PBEsol gives OsRhAl2 (space group Fm-3m) a resistivity of a square wire of width 8 nm at 300 K, including spin-orbit coupling of 15.0 uOhm cm.
PBEsol gives L10 PtZn (space group P4/mmm) a resistivity of a square wire of width 8 nm at 300 K, including spin-orbit coupling of 13.3 uOhm cm.
PBEsol predicts that NaCa2Cu3Sb3 (space group P-6m2) has a resistivity of a square wire of width 8 nm at 300 K, including spin-orbit coupling of 29.8 uOhm cm.